compound & space group & theory & static permittivity \\
\hline
trigonal Ba3Ir2H12 & P-3m1 & r2SCAN & 13.0 \\
AgCrHfS4 & Imma & r2SCAN and HSE06 & 19.9 \\
trigonal SrCa2As2 & P-3m1 & r2SCAN and r2SCAN+rVV10 & 12.8 \\
Ga7AlSb8 & F-43m & r2SCAN and r2SCAN+rVV10 & 15.6 \\